Computed values

Calculations on CsK2OsO4 [I-4m2] with r²SCAN+rVV10 (remark: doubtful: it includes the strain energy of another functional's geometry) yield a ΔE$_f$ of -1.51 eV atom⁻¹.
With r²SCAN+SOC, we obtain for FrAgSnCl$_4$F$_2$ [C2] a ΔE$_f$ of -1.73 eV atom⁻¹.
With r²SCAN, we obtain for Ba$_8$ZnGa$_2$ [C2/m] a ΔE$_f$ of -0.20 eV atom⁻¹.
With WC, we obtain for BaCaCoN$_2$ [C2/m] (remark: doubtful: it includes the strain energy of another functional's geometry) a ΔE$_f$ of -0.80 eV atom⁻¹.
With GGA-PBEsol, we obtain for TiMnRuAl [F-43m] a ΔE$_f$ of -0.51 eV atom⁻¹.
With GGA-PBEsol, we obtain for VNi$_2$Al$_3$ [P4/mmm] a ΔE$_f$ of -0.51 eV atom⁻¹.
Calculations on ordered Hf$_{0.6}$Zr$_{0.4}$S$_{1.2}$Te$_{0.8}$ [Cm] with HSE06+D3(BJ) (remark: doubtful: it includes the strain energy of another functional's geometry) yield a ΔE$_f$ of -1.47 eV atom⁻¹.
Calculations on Ti$_5$SiO$_{12}$ [P1] with MACE-MPA-0 (machine-learned potential) yield a ΔE$_f$ of -3.13 eV atom⁻¹.
With r²SCAN, we obtain for a 2D slab of ordered W$_{0.5}$Mo$_{0.5}$S$_{0.5}$Se$_{1.5}$ [Pmc2$_1$] (layer number N = 1) (remark: doubtful: it includes the strain energy of another functional's geometry) a ΔE$_f$ of -0.73 eV atom⁻¹.
Calculations on Mg3La3Au2In [P-62m] with GGA-PBEsol yield a ΔE$_f$ of -0.54 eV atom⁻¹.
With GGA-PBEsol, we obtain for ordered Cd$_{0.75}$Zn$_{0.25}$S$_{0.25}$Te$_{0.5}$Se$_{0.25}$ [Pm] a ΔE$_f$ of -0.43 eV atom⁻¹.
Calculations on Cu$_2$ZnGa$_2$Se$_3$S$_2$ [Cm] with rSCAN (remark: doubtful: it includes the strain energy of another functional's geometry) yield a ΔE$_f$ of -0.68 eV atom⁻¹.